Simulation summary

formula; space group; case; method; remark; result
o-HfO2; Pca21; Ar in an interstitial position (Ar_i); hybrid DFT (HSE06); "the carriers may be the host's own; a lower state may be missing; a charge may not be stable; the host's gap may be too narrow; the guest may have taken a host atom's site; this method missed its lab check"; "transition level above valence band (+4/+2) 0.56 eV; transition level below conduction band (+4/+2) 5.51 eV"
amorphous InGaZnO4 of low density (5.24 g/cm³); -; In atom (bonded to 6 O at 2.11 to 2.44 Å), defect-free, quenched sample 4; DFT (r2SCAN); "such values missed their lab check, which had only other elements; a learned potential made the glass"; "quadrupole coupling C_Q of ¹¹⁵In 212 MHz; field-gradient asymmetry η 0.82"
amorphous SiO2 of ordinary density, built by bond switching; -; one CO molecule, at one cell's bottleneck, in a ring of 8 Si and 8 O atoms, centred 2.41 Å from the nearest atom of the undisturbed glass, closest contact C to O 2.49 Å; r2SCAN on r2SCAN+rVV10 geometries; "not checked against measurements; the glass is a bond-switching model"; "barrier to permeation (highest point of the easiest path through the glass, relative to the free gas) 0.90 eV; barrier to diffusion (highest point of the easiest path through the glass, relative to the lowest site) 0.97 eV"
single Ru adatom at an A step (with a square microfacet), with Bi in every third site of its edge, of Ru(0001); -; -; RPBE; "the adatom is metastable, as it's lower once it enters or rearranges the surface; functionals disagree on its spin; the added element's arrangement is assumed"; energy at the step's foot relative to the terrace -1.020 eV
amorphous Al2O3 surface bearing 7.2 OH groups per nm²; -; "reaction O-H* + MoO2Cl2 → O-MoO2Cl* + HCl at a full inhibitor layer of trichloro(propyl)silane (bound by Si(nPr)Cl3 + H* → SiC3H7Cl2* + HCl; 2.7 per nm²), less one molecule per cell,, A = 1.11 nm² per cell"; optB88-vdW//r2SCAN+rVV10; "not checked against measurements; one patch of a glass that a learned potential made; the slab has a lower form"; "reaction energy (from the separated reactants to the adsorbed products) -0.95 eV; reaction energy (from the separated reactants to the separated products) -0.39 eV"
Langmuir–Hinshelwood step AlCl(a) + H(a) → Al(a) + HCl(a) on the (110) face of Mo; -; -; RPBE//rev-vdW-DF2; "a lower path, on which other bonds change too, may exist; a much lower path may exist"; activation barrier from the separately adsorbed reactants 3.52 eV
HF2⁻-induced rupture of the Si–C bond of Si(CH2SiH3)(OH)2-CH2SiH3 (a molecular model of SiC or SiCO) in aqueous media; -; 3 extra explicit H2O, [etchant] = 1 M, associative pathway; r2SCAN-D4/SMD//B3LYP-D4; this method missed its lab check; "Gibbs energy of the reactant complex relative to the separated reactants (25 °C) 5.8 kJ/mol; Gibbs energy of the first transition state relative to the separated reactants (Si-F forms, 25 °C) 70.6 kJ/mol; Gibbs energy of the intermediate relative to the separated reactants (adduct, 25 °C) 47.9 kJ/mol; Gibbs energy of the second transition state relative to the separated reactants (Si-C breaks and 3 H transfers, 25 °C) 135.5 kJ/mol; Gibbs energy of the product complex relative to the separated reactants (25 °C) -92.8 kJ/mol"